{"compound": "CaNaSiTe3(001) slab", "space_group": "C2/m", "method": "r²SCAN", "E_vac − E_VBM [eV]": 4.01}